Simulation summary

cyclo[C(CHCH$_2$)CHCHCHCH]* + O* → cyclo[C(CHCH)CHCHCHCH]* + OH* on Ru(0001); non-spin-polarized r²SCAN+rVV10//rev-vdW-DF2 (remark: the same calculation in rev-vdW-DF2 missed its lab check; these minima needn't be the lowest); forward barrier from the local minimum just before the transition state 1.560 eV; reverse barrier from the local minimum just after the transition state 0.996 eV